Calculated properties

We ran rev-vdW-DF2 on the band of the antisymmetric N-H stretch of NH2 bonded to Ge (one mode per cell) at the reacting site after the step NH3(g) → NH2* + H* (at neighbouring atoms of two dimers in one row (bare Ge and bare Ge)) on pristine Si(001)(2×1) (cell area 2.4 nm²) (remark: not checked against measurements; the product may have lower forms) and found that its IR intensity per cell with the field normal to the surface is 2.2 km/mol.